Relaxed structures from a DFT study of an As vacancy near the interface of pseudomorphic Al0.25Ga0.75As on GaAs(001)

They can include metastable forms and reference structures, such as a clean host or a free molecule. Learned potentials proposed many of the starting structures, and made any amorphous part.

A periodic cell (Al12As95Ga84, charge -2, net moment 1 μB), relaxed in r2SCAN:
191
Lattice="11.3359 0 0 0 11.3359 0 0 0 34.0223" pbc="T T T"
As 1.413 1.415 0.708
As 7.082 1.414 0.708
As 4.255 4.254 0.708
As 9.921 4.255 0.708
As 1.415 7.082 0.708
As 7.082 7.082 0.708
As 4.253 9.923 0.709
As 9.924 9.922 0.709
Ga 2.831 0.001 2.141
Ga 8.502 0 2.139
Ga -0.001 2.835 2.139
Ga 5.669 2.834 2.14
Ga 2.835 5.668 2.139
Ga 8.502 5.668 2.14
Ga 0.004 8.502 2.141
Ga 5.668 8.502 2.139
As 4.251 1.417 3.554
As 9.919 1.417 3.555
As 1.417 4.252 3.554
As 7.085 4.252 3.557
As 4.253 7.084 3.555
As 9.921 7.085 3.554
As 1.417 9.92 3.559
As 7.085 9.92 3.554
Ga 2.833 2.834 4.986
Ga 8.502 2.833 4.989
Ga 0.002 5.669 4.987
Ga 5.669 5.669 4.989
Ga 2.843 8.505 4.99
Ga 8.506 8.504 4.986
Ga 5.665 11.334 4.987
Ga 11.329 11.333 4.99
As 1.421 1.407 6.394
As 7.081 1.415 6.397
As 9.924 4.248 6.399
As 4.247 4.254 6.399
As 1.414 7.095 6.394
As 7.091 7.088 6.397
As 4.266 9.914 6.41
As 9.906 9.924 6.409
Ga 0.003 2.82 7.829
Ga 5.661 2.828 7.829
Ga 2.832 5.682 7.828
Ga 8.51 5.675 7.83
Ga 0.004 8.515 7.835
Ga 2.832 11.324 7.835
Ga 5.699 8.506 7.856
Ga 8.474 11.332 7.854
As 4.254 1.401 9.24
As 9.916 1.403 9.239
As 1.417 4.251 9.221
As 7.085 4.251 9.224
As 4.255 7.099 9.238
As 9.918 7.101 9.24
As 1.418 9.919 9.254
As 7.088 9.918 9.311
Ga 2.834 2.827 10.65
Ga 8.492 2.824 10.655
Ga 0.001 5.675 10.65
Ga 5.679 5.679 10.655
Ga 2.85 8.509 10.701
Ga 8.582 8.533 10.75
Ga 5.593 11.304 10.747
Ga 11.323 11.33 10.702
As 4.287 4.219 12.042
As 9.885 4.283 12.043
As 1.402 1.447 12.055
As 7.105 1.383 12.072
As 1.434 7.055 12.054
As 7.067 7.119 12.071
As 10.089 9.852 12.215
As 4.087 9.987 12.211
Ga 11.305 2.859 13.438
Ga 2.866 5.643 13.437
Ga 5.672 2.795 13.486
Ga 8.498 5.706 13.485
Ga 5.605 8.532 13.476
Ga 8.566 11.307 13.478
Ga 0.449 8.55 13.812
Ga 2.388 11.28 13.809
As 4.198 1.396 14.843
As 9.969 7.107 14.845
As 10.013 1.364 14.882
As 1.417 4.252 14.866
As 7.085 4.251 14.87
As 4.156 7.141 14.88
As 7.085 9.919 14.873
Ga 2.293 8.583 15.929
Ga 0.527 11.25 15.939
Ga 8.518 2.781 16.266
Ga 2.872 2.857 16.284
Ga 11.295 5.644 16.282
Ga 5.649 5.721 16.261
Ga 8.573 8.53 16.266
Ga 5.594 11.309 16.261
As 4.07 9.843 17.52
As 10.096 9.999 17.525
As 1.444 1.443 17.682
As 7.068 1.377 17.662
As 9.89 4.225 17.695
As 4.28 4.281 17.694
As 1.382 7.057 17.683
As 7.095 7.122 17.662
Ga 5.588 8.534 18.99
Ga 11.311 8.513 19.041
Ga 2.856 11.328 19.039
Ga 8.576 11.307 18.992
Ga 5.684 2.823 19.081
Ga 11.333 2.826 19.084
Ga 2.836 5.68 19.083
Ga 8.483 5.68 19.081
As 7.083 9.92 20.431
As 4.256 1.407 20.504
As 9.916 1.402 20.502
As 7.084 4.25 20.518
As 1.417 4.252 20.514
As 4.251 7.104 20.502
As 9.909 7.098 20.504
As 1.416 9.92 20.489
Ga 2.833 2.825 21.914
Ga 8.508 2.827 21.917
Al 5.66 5.676 21.909
Al 11.334 5.679 21.908
Ga 2.827 8.515 21.91
Ga 8.47 8.507 21.89
Al 0.004 11.325 21.905
Al 5.694 11.332 21.885
As 1.412 1.407 23.346
As 7.084 1.41 23.345
As 4.25 4.254 23.343
As 9.926 4.256 23.343
As 1.413 7.089 23.345
As 7.075 7.084 23.345
As 4.266 9.928 23.333
As 9.907 9.918 23.332
Ga 0.002 2.834 24.759
Ga 5.667 2.834 24.756
Ga 2.83 5.67 24.758
Ga 8.501 5.669 24.756
Ga 5.664 8.505 24.759
Ga 11.327 8.506 24.754
Ga 2.841 11.334 24.754
Ga 8.504 11.334 24.759
As 4.251 1.419 26.193
As 9.919 1.418 26.193
As 1.417 4.251 26.194
As 7.085 4.251 26.192
As 4.248 7.087 26.193
As 9.916 7.086 26.193
As 1.417 9.919 26.189
As 7.085 9.919 26.194
Al 0.002 0.001 27.603
Al 5.668 0.001 27.605
Ga 2.834 2.835 27.613
Ga 8.502 2.834 27.613
Al 5.667 5.669 27.604
Al 11.334 5.669 27.605
Ga 2.83 8.502 27.612
Ga 8.501 8.502 27.613
As 1.413 1.414 29.037
As 7.081 1.414 29.037
As 4.255 4.256 29.037
As 9.922 4.255 29.037
As 1.412 7.081 29.037
As 7.08 7.081 29.037
As 4.253 9.923 29.035
As 9.924 9.924 29.035
Ga 2.834 0 30.46
Ga 8.502 0 30.459
Ga 0 2.835 30.46
Ga 5.668 2.835 30.46
Ga 2.833 5.669 30.46
Ga 8.501 5.668 30.46
Ga -0.001 8.503 30.46
Ga 5.667 8.503 30.459
As 4.25 1.418 31.886
As 9.918 1.418 31.886
As 1.418 4.251 31.886
As 7.085 4.251 31.886
As 4.25 7.086 31.886
As 9.918 7.086 31.886
As 1.417 9.919 31.886
As 7.085 9.918 31.886
Al 0 0 33.306
Al 5.667 0 33.306
Ga 2.834 2.834 33.315
Ga 8.502 2.834 33.315
Al 0 5.669 33.306
Al 5.668 5.669 33.306
Ga 2.834 8.503 33.315
Ga 8.502 8.503 33.316

A periodic cell (Al12As95Ga84, charge -2, net moment 1 μB), relaxed in r2SCAN:
191
Lattice="11.3359 0 0 0 11.3359 0 0 0 34.0223" pbc="T T T"
As 1.414 1.414 0.707
As 7.082 1.416 0.706
As 4.254 4.255 0.706
As 9.922 4.255 0.706
As 1.413 7.084 0.707
As 7.082 7.082 0.706
As 4.255 9.922 0.705
As 9.921 9.924 0.705
Ga 8.502 0.002 2.137
Ga 0 2.836 2.137
Ga 5.667 2.836 2.138
Ga 2.834 5.669 2.137
Ga 8.502 5.669 2.138
Ga 5.668 8.502 2.137
Ga 11.335 8.506 2.139
Ga 2.834 11.334 2.138
As 4.251 1.417 3.552
As 9.919 1.419 3.553
As 1.416 4.253 3.552
As 7.084 4.253 3.554
As 4.251 7.085 3.553
As 9.918 7.087 3.552
As 1.416 9.921 3.557
As 7.084 9.921 3.551
Ga 0.003 0.01 4.989
Ga 5.667 0 4.984
Ga 2.831 2.833 4.984
Ga 8.502 2.836 4.986
Ga 0.001 5.673 4.984
Ga 5.666 5.669 4.987
Ga 2.83 8.496 4.987
Ga 8.501 8.505 4.984
As 1.411 1.434 6.407
As 7.087 1.415 6.396
As 4.247 4.248 6.395
As 9.92 4.258 6.395
As 1.421 7.074 6.406
As 7.081 7.091 6.397
As 4.24 9.925 6.391
As 9.928 9.917 6.391
Ga 2.821 -0.001 7.833
Ga 8.514 -0.001 7.826
Ga 5.66 2.828 7.827
Ga 8.507 5.677 7.827
Ga 0.011 8.507 7.833
Ga 5.653 8.507 7.827
Ga 0.003 2.866 7.854
Ga 2.828 5.642 7.853
As 4.234 1.422 9.237
As 9.931 1.423 9.236
As 7.083 4.253 9.222
As 4.235 7.084 9.238
As 9.933 7.085 9.237
As 7.083 9.921 9.218
As 1.415 4.256 9.309
As 1.416 9.921 9.251
Ga 5.659 0.001 10.648
Ga 8.505 8.504 10.646
Ga 0.007 0.017 10.699
Ga 2.801 2.762 10.744
Ga 8.511 2.846 10.652
Ga 0.029 5.749 10.747
Ga 5.655 5.659 10.653
Ga 2.826 8.492 10.701
As 7.051 1.454 12.04
As 7.113 7.053 12.04
As 9.886 9.937 12.05
As 9.951 4.234 12.069
As 4.215 4.273 12.07
As 4.278 9.908 12.054
As 1.484 1.256 12.208
As 1.348 7.255 12.215
Ga 8.475 0.032 13.434
Ga 5.689 8.474 13.436
Ga 0.028 2.772 13.473
Ga 5.629 2.841 13.483
Ga 2.803 5.734 13.477
Ga 8.535 5.663 13.482
Ga 0.036 8.942 13.809
Ga 2.78 10.9 13.811
As 4.232 1.37 14.842
As 9.934 7.131 14.844
As 9.975 1.32 14.876
As 1.417 4.25 14.872
As 7.085 4.25 14.869
As 4.192 7.184 14.881
As 7.085 9.919 14.864
Ga 2.741 9.038 15.942
Ga 0.086 10.791 15.921
Ga 5.691 0.04 16.278
Ga 2.806 2.761 16.264
Ga 8.556 2.814 16.263
Ga 0.028 5.739 16.261
Ga 5.612 5.686 16.261
Ga 8.476 8.461 16.283
As 1.337 1.231 17.516
As 1.493 7.257 17.526
As 7.112 1.443 17.692
As 4.213 4.238 17.662
As 9.96 4.264 17.66
As 7.055 7.053 17.694
As 9.896 9.888 17.677
As 4.282 9.95 17.682
Ga 2.824 0.022 19.037
Ga 0.031 2.752 18.987
Ga 2.802 5.741 18.993
Ga 0.009 8.476 19.039
Ga 8.514 0 19.079
Ga 5.657 2.851 19.079
Ga 8.514 5.649 19.079
Ga 5.658 8.498 19.083
As 1.416 4.245 20.43
As 4.238 1.424 20.501
As 9.935 1.417 20.5
As 7.087 4.249 20.516
As 4.233 7.083 20.501
As 9.929 7.077 20.503
As 1.417 9.918 20.487
As 7.088 9.916 20.512
Al 5.659 0.001 21.905
Ga 8.511 2.826 21.914
Ga 2.83 2.862 21.889
Al 0.005 5.638 21.883
Al 5.662 5.674 21.908
Ga 2.822 8.507 21.908
Ga 8.513 8.5 21.914
Al 0.012 11.33 21.903
As 1.419 1.426 23.331
As 7.081 1.409 23.341
As 9.926 4.25 23.343
As 4.252 4.258 23.343
As 1.409 7.067 23.33
As 7.083 7.084 23.342
As 4.249 9.922 23.342
As 9.93 9.922 23.344
Ga 2.832 0.007 24.752
Ga 0.003 2.83 24.757
Ga 5.668 2.834 24.754
Ga 2.832 5.67 24.756
Ga 8.503 5.667 24.754
Ga 0.003 8.493 24.753
Ga 5.667 8.505 24.756
Ga 8.504 11.332 24.756
As 4.251 1.418 26.19
As 9.919 1.416 26.191
As 1.418 4.25 26.192
As 7.086 4.25 26.19
As 4.25 7.087 26.191
As 9.918 7.084 26.191
As 1.418 9.917 26.187
As 7.086 9.918 26.192
Al 5.668 0.001 27.603
Ga 2.835 2.835 27.611
Ga 8.502 2.833 27.611
Al 0 5.667 27.603
Al 5.668 5.668 27.602
Ga 2.835 8.505 27.61
Ga 8.502 8.501 27.611
Al 0.001 11.333 27.601
As 1.413 1.412 29.033
As 7.082 1.413 29.035
As 4.255 4.255 29.035
As 9.923 4.255 29.035
As 1.413 7.082 29.034
As 7.081 7.081 29.035
As 4.255 9.924 29.035
As 9.923 9.922 29.035
Ga 2.834 0.001 30.458
Ga 8.502 0 30.458
Ga 0.001 2.834 30.457
Ga 5.668 2.835 30.458
Ga 2.834 5.669 30.457
Ga 8.502 5.668 30.458
Ga 0 8.502 30.458
Ga 5.668 8.502 30.458
As 4.25 1.419 31.884
As 9.918 1.418 31.884
As 1.418 4.251 31.884
As 7.086 4.251 31.884
As 4.25 7.086 31.884
As 9.918 7.086 31.884
As 1.418 9.919 31.884
As 7.086 9.919 31.884
Al 0 0.001 33.304
Al 5.668 0.001 33.304
Ga 2.834 2.834 33.314
Ga 8.502 2.835 33.313
Al 0 5.669 33.304
Al 5.668 5.669 33.303
Ga 2.834 8.502 33.313
Ga 8.502 8.503 33.313

A periodic cell (Al12As95Ga84, charge -2, net moment 1 μB), relaxed in r2SCAN:
191
Lattice="11.3359 0 0 0 11.3359 0 0 0 34.0223" pbc="T T T"
As 1.401 1.429 0.706
As 7.069 1.428 0.706
As 4.241 4.268 0.706
As 9.909 4.268 0.706
As 1.401 7.096 0.707
As 7.069 7.097 0.706
As 4.241 9.937 0.706
As 9.908 9.936 0.706
Ga 2.82 0.017 2.132
Ga 8.488 0.015 2.133
Ga 5.654 2.849 2.133
Ga 11.322 2.85 2.133
Ga 2.82 5.683 2.133
Ga 8.488 5.684 2.133
Ga 5.654 8.518 2.133
Ga 11.32 8.517 2.132
As 4.234 1.436 3.549
As 9.902 1.435 3.547
As 1.399 4.27 3.549
As 7.067 4.271 3.547
As 4.234 7.104 3.547
As 9.901 7.103 3.549
As 1.397 9.941 3.544
As 7.067 9.938 3.549
Ga 5.649 0.019 4.977
Ga 11.317 0.021 4.976
Ga 2.816 2.854 4.978
Ga 8.484 2.854 4.973
Ga 5.649 5.688 4.975
Ga 11.318 5.688 4.977
Ga 2.812 8.525 4.97
Ga 8.483 8.522 4.978
As 1.395 1.439 6.388
As 7.066 1.44 6.386
As 4.229 4.278 6.389
As 9.897 4.272 6.386
As 1.394 7.114 6.383
As 7.06 7.108 6.389
As 4.224 9.943 6.383
As 9.898 9.942 6.388
Ga 2.809 0.022 7.822
Ga 8.48 0.024 7.821
Ga 5.646 2.856 7.816
Ga 11.313 2.857 7.821
Ga 2.811 5.703 7.816
Ga 8.481 5.691 7.816
Ga 5.635 8.527 7.817
Ga 11.315 8.528 7.822
As 4.225 1.446 9.224
As 9.904 1.434 9.231
As 1.389 4.293 9.218
As 7.061 4.276 9.223
As 4.216 7.121 9.239
As 9.892 7.112 9.225
As 1.396 9.941 9.235
As 7.045 9.948 9.219
Ga 2.804 2.874 10.645
Ga 8.464 8.533 10.646
Ga 5.632 0.024 10.667
Ga 11.321 0.017 10.682
Ga 8.481 2.856 10.653
Ga 5.64 5.697 10.653
Ga 11.313 5.706 10.667
Ga 2.802 8.536 10.697
As 7.062 1.442 12.055
As 1.396 1.475 12.054
As 4.222 4.287 12.061
As 9.895 4.276 12.055
As 1.356 7.139 12.105
As 7.05 7.115 12.061
As 9.863 9.941 12.055
As 4.199 9.981 12.105
Ga 8.522 0.079 13.513
Ga 11.258 2.815 13.513
Ga 5.663 2.874 13.479
Ga 2.786 5.691 13.496
Ga 8.463 5.674 13.479
Ga 5.646 8.552 13.496
Ga 2.794 0.112 13.574
Ga 11.225 8.543 13.575
As 4.278 1.492 14.907
As 1.409 4.229 14.891
As 7.093 4.245 14.892
As 4.212 7.126 14.898
As 9.845 7.059 14.907
Ga 1.395 9.943 14.866
As 7.108 9.928 14.891
As 10.064 1.273 14.961
Ga 8.581 2.756 16.241
Ga 5.679 0.011 16.282
Ga 5.663 5.675 16.307
Ga 11.326 5.658 16.282
Ga 2.777 2.784 16.384
Ga 2.811 8.525 16.4
Ga 8.553 8.561 16.384
As 1.296 1.215 17.512
As 10.122 10.042 17.512
As 7.122 1.401 17.7
As 4.251 4.249 17.709
As 9.936 4.215 17.7
As 1.389 7.061 17.746
As 7.088 7.086 17.709
As 4.276 9.947 17.745
Ga 0.084 2.727 19.007
Ga 8.61 11.253 19.007
Ga 2.787 0.074 19.058
Ga 5.689 2.819 19.1
Ga 2.838 5.645 19.135
Ga 8.518 5.649 19.1
Ga 5.691 8.499 19.135
Ga 11.263 8.551 19.058
As 4.259 1.412 20.529
As 9.937 1.4 20.494
As 1.409 4.204 20.517
As 7.095 4.242 20.534
As 4.249 7.088 20.545
As 9.925 7.078 20.529
As 1.421 9.916 20.505
As 7.133 9.928 20.517
Ga 2.846 2.826 21.937
Ga 8.527 2.81 21.914
Al 0.007 5.648 21.916
Al 5.674 5.663 21.937
Ga 2.821 8.516 21.932
Ga 8.511 8.491 21.937
Al 0.009 11.328 21.911
Al 5.689 11.33 21.916
As 1.417 1.405 23.362
As 7.093 1.41 23.358
As 9.927 4.244 23.358
As 4.258 4.252 23.369
As 1.414 7.073 23.356
As 7.085 7.079 23.369
As 4.263 9.923 23.356
As 9.932 9.92 23.362
Ga 0.006 2.828 24.771
Ga 5.677 2.829 24.771
Ga 2.835 5.669 24.774
Ga 8.508 5.66 24.771
Ga 0.003 8.496 24.77
Ga 5.668 8.502 24.774
Ga 2.841 11.334 24.77
Ga 8.509 11.331 24.771
As 4.253 1.419 26.206
As 9.92 1.417 26.207
As 7.087 4.249 26.208
As 1.417 4.251 26.207
As 4.249 7.088 26.209
As 9.918 7.084 26.206
As 1.421 9.916 26.204
As 7.086 9.919 26.207
Al 0.002 -0.001 27.613
Al 5.668 0.002 27.615
Ga 2.835 2.836 27.621
Ga 8.503 2.834 27.622
Al -0.001 5.669 27.615
Al 5.668 5.67 27.614
Ga 2.833 8.504 27.624
Ga 8.501 8.502 27.621
As 1.41 1.418 29.044
As 7.078 1.418 29.046
As 4.251 4.26 29.046
As 9.919 4.259 29.046
As 1.409 7.086 29.046
As 7.077 7.086 29.046
As 4.251 9.928 29.046
As 9.919 9.927 29.044
Ga 2.829 0.006 30.464
Ga 8.498 0.005 30.463
Ga 5.663 2.84 30.464
Ga 11.332 2.839 30.463
Ga 2.829 5.674 30.464
Ga 8.497 5.674 30.464
Ga 5.663 8.508 30.464
Ga 11.331 8.508 30.464
As 4.242 1.428 31.89
As 9.91 1.427 31.89
As 1.409 4.26 31.889
As 7.077 4.26 31.89
As 4.242 7.095 31.89
As 9.91 7.095 31.89
As 1.409 9.928 31.89
As 7.077 9.928 31.889
Al 5.659 0.011 33.305
Al 11.327 0.011 33.306
Ga 2.825 2.845 33.313
Ga 8.493 2.844 33.314
Al 5.659 5.679 33.306
Al 11.327 5.678 33.305
Ga 2.824 8.513 33.314
Ga 8.492 8.513 33.313

A periodic cell (Al12As95Ga84, charge -1), relaxed in r2SCAN:
191
Lattice="11.3359 0 0 0 11.3359 0 0 0 34.0223" pbc="T T T"
As 1.402 1.424 0.703
As 7.07 1.425 0.704
As 4.242 4.265 0.704
As 9.909 4.264 0.704
As 1.401 7.094 0.705
As 7.07 7.093 0.703
As 4.241 9.932 0.703
As 9.908 9.932 0.702
Ga 2.819 0.012 2.129
Ga 8.488 0.012 2.128
Ga 5.654 2.847 2.128
Ga 11.322 2.845 2.127
Ga 2.82 5.68 2.128
Ga 8.487 5.68 2.128
Ga 5.652 8.513 2.127
Ga 11.318 8.516 2.128
As 4.23 1.435 3.545
As 9.899 1.435 3.545
As 1.396 4.269 3.544
As 7.063 4.271 3.547
As 4.23 7.103 3.546
As 9.897 7.103 3.546
As 1.391 9.941 3.547
As 7.063 9.937 3.544
Ga 5.645 0.019 4.966
Ga 11.313 0.026 4.975
Ga 2.811 2.855 4.969
Ga 8.481 2.855 4.967
Ga 5.645 5.69 4.971
Ga 11.313 5.686 4.967
Ga 2.804 8.52 4.965
Ga 8.474 8.521 4.969
As 7.057 1.442 6.38
As 1.385 1.456 6.393
As 4.222 4.277 6.387
As 9.891 4.279 6.384
As 1.388 7.103 6.386
As 7.052 7.113 6.391
As 4.212 9.948 6.375
As 9.89 9.941 6.382
Ga 2.8 0.03 7.806
Ga 8.474 0.028 7.804
Ga 5.644 2.864 7.805
Ga 11.308 2.883 7.826
Ga 2.804 5.692 7.819
Ga 8.476 5.697 7.812
Ga 5.613 8.529 7.804
Ga 11.298 8.518 7.809
As 9.891 1.449 9.216
As 4.211 1.458 9.218
As 7.053 4.283 9.221
As 4.205 7.116 9.238
As 9.883 7.112 9.233
As 1.386 9.939 9.21
As 7.035 9.946 9.201
As 1.368 4.32 9.261
Ga 5.653 0.051 10.625
Ga 2.806 2.893 10.645
Ga 8.479 2.871 10.642
Ga 8.442 8.528 10.633
Ga 11.275 11.322 10.627
Ga 5.631 5.695 10.652
Ga 11.315 5.775 10.733
Ga 2.745 8.502 10.668
As 1.344 1.449 12.036
As 4.249 9.9 12.034
As 9.831 9.949 12.02
As 7.043 1.468 12.051
As 4.19 4.32 12.083
As 9.903 4.269 12.06
As 7.044 7.104 12.065
As 1.31 7.258 12.206
Ga 3.065 0.268 13.241
Ga 8.508 0.083 13.463
Ga 11.26 2.829 13.535
Ga 5.647 2.897 13.468
Ga 8.477 5.676 13.473
Ga 2.773 5.77 13.511
Ga 5.647 8.505 13.534
Ga 11.256 8.852 13.725
As 10.068 1.24 14.932
As 4.275 1.444 14.935
As 1.412 4.25 14.881
As 7.075 4.26 14.896
As 9.907 7.078 14.856
As 7.126 9.918 14.87
As 4.118 7.229 14.959
Ga 0.54 10.339 15.801
Ga 8.591 2.761 16.228
Ga 5.603 5.706 16.286
Ga 11.334 5.681 16.285
Ga 8.514 8.448 16.311
Ga 5.71 11.288 16.305
Ga 2.751 2.787 16.351
Ga 2.64 8.823 16.364
As 1.337 1.185 17.524
As 10.067 9.852 17.576
As 7.136 1.401 17.672
As 4.255 4.212 17.688
As 9.951 4.211 17.68
As 7.081 7.042 17.711
As 1.449 7.073 17.701
As 4.317 9.922 17.769
Ga 0.076 2.725 19
Ga 8.629 11.307 19.007
Ga 2.844 0.043 19.075
Ga 5.7 2.805 19.096
Ga 2.858 5.64 19.105
Ga 8.527 5.617 19.097
Ga 0.002 8.441 19.112
Ga 5.721 8.479 19.14
As 4.279 1.405 20.533
As 9.969 1.393 20.497
As 1.435 4.189 20.49
As 7.107 4.22 20.53
As 9.93 7.037 20.541
As 4.271 7.064 20.535
As 1.447 9.896 20.502
As 7.186 9.911 20.491
Ga 2.862 2.82 21.939
Ga 8.536 2.795 21.923
Al 0.029 5.614 21.916
Al 5.689 5.646 21.937
Ga 2.847 8.49 21.933
Ga 8.538 8.479 21.947
Al 0.035 11.303 21.916
Al 5.723 11.31 21.901
As 1.431 7.052 23.347
As 4.292 9.905 23.34
As 1.437 1.392 23.354
As 7.109 1.389 23.355
As 4.274 4.239 23.367
As 9.945 4.222 23.356
As 7.102 7.065 23.361
As 9.955 9.904 23.363
Ga 0.022 2.808 24.774
Ga 5.691 2.813 24.77
Ga 8.524 5.646 24.769
Ga 2.85 5.655 24.776
Ga 0.025 8.477 24.772
Ga 5.685 8.486 24.773
Ga 2.865 11.318 24.762
Ga 8.526 11.314 24.774
As 4.267 1.404 26.2
As 9.933 1.402 26.205
As 1.431 4.236 26.202
As 7.102 4.236 26.2
As 4.263 7.076 26.203
As 9.933 7.071 26.2
As 1.441 9.904 26.195
As 7.101 9.905 26.202
Ga 2.847 2.822 27.619
Ga 8.515 2.822 27.622
Al 0.012 5.655 27.613
Al 5.681 5.657 27.61
Ga 2.847 8.493 27.623
Ga 8.514 8.489 27.62
Al 0.018 11.321 27.609
Al 5.681 11.324 27.612
As 1.42 1.407 29.04
As 7.087 1.408 29.041
As 4.261 4.25 29.04
As 9.928 4.249 29.042
As 1.419 7.076 29.041
As 7.087 7.075 29.041
As 4.262 9.919 29.043
As 9.931 9.916 29.038
Ga 0.004 2.829 30.46
Ga 5.671 2.83 30.461
Ga 2.837 5.664 30.46
Ga 8.505 5.664 30.461
Ga 0.003 8.497 30.461
Ga 5.672 8.498 30.461
Ga 2.838 11.333 30.462
Ga 8.507 11.331 30.459
As 4.248 1.421 31.887
As 9.915 1.42 31.885
As 1.415 4.253 31.886
As 7.082 4.253 31.886
As 4.247 7.088 31.886
As 9.915 7.088 31.886
As 1.414 9.921 31.885
As 7.083 9.921 31.885
Al 5.663 0.004 33.301
Al 11.331 0.004 33.301
Ga 2.829 2.838 33.309
Ga 8.496 2.838 33.309
Al 5.662 5.672 33.301
Al 11.331 5.672 33.302
Ga 2.827 8.506 33.309
Ga 8.496 8.506 33.309

A periodic cell (Al12As95Ga84, charge -1), relaxed in r2SCAN:
191
Lattice="11.3359 0 0 0 11.3359 0 0 0 34.0223" pbc="T T T"
As 1.426 1.404 0.706
As 7.094 1.405 0.704
As 4.264 4.245 0.704
As 9.932 4.244 0.704
As 1.425 7.074 0.703
As 7.093 7.073 0.705
As 4.266 9.912 0.702
As 9.933 9.913 0.704
Ga 0.013 2.823 2.128
Ga 5.682 2.824 2.128
Ga 2.847 5.658 2.127
Ga 8.515 5.657 2.128
Ga 0.014 8.492 2.129
Ga 5.681 8.492 2.128
Ga 2.851 11.324 2.129
Ga 8.516 11.326 2.127
As 4.273 1.4 3.547
As 9.939 1.4 3.547
As 1.435 4.236 3.544
As 7.104 4.235 3.547
As 4.27 7.069 3.546
As 9.939 7.068 3.546
As 1.441 9.901 3.547
As 7.104 9.904 3.544
Ga 2.855 2.818 4.966
Ga 8.523 2.815 4.971
Ga 0.021 5.65 4.97
Ga 5.687 5.65 4.968
Ga 2.856 8.478 4.975
Ga 8.524 8.486 4.965
Ga 0.029 11.32 4.966
Ga 5.694 11.32 4.971
As 1.444 1.402 6.386
As 7.117 1.392 6.392
As 4.277 4.226 6.384
As 9.947 4.227 6.387
As 1.447 7.049 6.394
As 7.111 7.063 6.381
As 4.279 9.899 6.383
As 9.957 9.893 6.375
Ga 0.029 2.814 7.82
Ga 5.692 2.809 7.812
Ga 2.861 5.622 7.826
Ga 8.525 5.641 7.805
Ga 0.033 8.475 7.806
Ga 5.695 8.478 7.805
Ga 2.87 11.323 7.809
Ga 8.557 11.312 7.804
As 4.285 1.394 9.233
As 9.964 1.39 9.239
As 7.115 4.223 9.222
As 9.957 7.048 9.219
As 4.277 7.057 9.217
As 1.446 9.902 9.21
As 7.135 9.895 9.201
As 1.464 4.187 9.262
Ga 0.025 5.614 10.646
Ga 5.69 5.635 10.642
Ga 2.893 8.519 10.628
Ga 8.516 8.454 10.627
Ga 5.728 11.315 10.631
Ga 0.087 0.003 10.669
Ga 2.853 2.732 10.734
Ga 8.538 2.811 10.652
As 1.485 7.061 12.039
As 4.339 9.895 12.018
As 9.92 9.941 12.035
As 7.123 1.403 12.065
As 4.266 4.238 12.06
As 9.978 4.186 12.083
As 7.125 7.037 12.052
As 1.522 1.247 12.206
Ga 11.106 8.244 13.253
Ga 8.52 0.001 13.532
Ga 0.058 2.735 13.511
Ga 5.694 2.834 13.473
Ga 8.522 5.609 13.47
Ga 2.903 5.676 13.533
Ga 5.66 8.425 13.461
Ga 2.923 11 13.724
As 4.268 1.433 14.857
As 7.093 4.248 14.897
As 1.422 4.252 14.882
As 9.893 7.06 14.938
As 4.095 7.268 14.928
As 7.045 9.921 14.87
As 10.047 1.276 14.956
Ga 2.316 9.489 15.78
Ga 5.573 5.745 16.23
Ga 5.657 0.055 16.308
Ga 2.834 2.821 16.289
Ga 8.564 2.799 16.29
Ga 8.459 8.55 16.31
Ga 0.193 11.004 16.343
Ga 0.083 5.716 16.35
As 1.495 7.31 17.529
As 4.107 9.987 17.575
As 1.38 1.416 17.692
As 7.086 1.456 17.711
As 4.219 4.294 17.682
As 9.919 4.292 17.687
As 7.03 7.098 17.673
As 9.86 9.919 17.767
Ga 2.755 5.775 19.005
Ga 5.541 8.53 19.009
Ga 8.451 0.022 19.138
Ga 2.83 0.058 19.109
Ga 5.642 2.884 19.097
Ga 11.312 2.857 19.1
Ga 8.469 5.695 19.096
Ga 11.326 8.457 19.076
As 9.896 1.439 20.534
As 4.236 1.466 20.538
As 1.399 4.305 20.489
As 7.066 4.278 20.53
As 4.198 7.111 20.498
As 9.886 7.098 20.533
As 1.388 9.938 20.503
As 6.988 9.925 20.491
Al 5.631 0.023 21.936
Al 11.321 0.012 21.925
Ga 2.804 2.886 21.924
Ga 8.481 2.855 21.946
Al 5.633 5.705 21.914
Al 11.307 5.68 21.928
Ga 2.798 8.534 21.924
Ga 8.445 8.524 21.91
As 1.394 1.44 23.348
As 9.884 9.939 23.34
As 7.059 1.428 23.36
As 4.232 4.286 23.355
As 9.903 4.27 23.368
As 1.389 7.1 23.352
As 7.051 7.102 23.356
As 4.223 9.941 23.362
Ga 2.808 0.022 24.771
Ga 8.483 0.015 24.773
Ga 11.319 2.846 24.777
Ga 5.645 2.855 24.768
Ga 2.811 5.692 24.774
Ga 8.478 5.687 24.771
Ga 5.643 8.523 24.774
Ga 11.305 8.518 24.76
As 4.234 1.433 26.2
As 9.903 1.427 26.203
As 1.404 4.263 26.202
As 7.069 4.263 26.201
As 4.233 7.101 26.205
As 9.9 7.099 26.2
As 1.394 9.931 26.195
As 7.07 9.93 26.202
Al 5.654 0.013 27.611
Al 11.322 0.009 27.614
Ga 2.822 2.846 27.622
Ga 8.488 2.845 27.62
Al 5.654 5.68 27.612
Al 11.322 5.679 27.61
Ga 2.815 8.516 27.618
Ga 8.488 8.513 27.622
As 1.406 1.418 29.041
As 7.074 1.419 29.041
As 4.248 4.26 29.042
As 9.915 4.26 29.04
As 1.405 7.087 29.041
As 7.074 7.086 29.041
As 4.246 9.93 29.038
As 9.915 9.927 29.043
Ga 2.829 0.005 30.461
Ga 8.497 0.004 30.461
Ga 5.664 2.838 30.462
Ga 11.331 2.838 30.46
Ga 2.829 5.673 30.461
Ga 8.497 5.672 30.461
Ga 5.662 8.507 30.459
Ga 11.331 8.505 30.462
As 4.252 1.416 31.886
As 9.92 1.416 31.886
As 1.419 4.248 31.886
As 7.088 4.248 31.887
As 4.252 7.084 31.885
As 9.919 7.083 31.887
As 1.419 9.917 31.886
As 7.087 9.916 31.886
Ga 2.838 2.83 33.31
Ga 8.507 2.831 33.309
Al 0.004 5.665 33.302
Al 5.672 5.666 33.301
Ga 2.838 8.499 33.309
Ga 8.506 8.498 33.31
Al 0.005 11.333 33.302
Al 5.673 11.333 33.301
